Calculated properties

At the vdW-DF-cx level, Al3B5N8 in Pmm2 (at 1 GPa) (remark: doubtful: the k-points may have missed a band edge, or a crossing of bands) shows a computed band gap of 3.00 eV.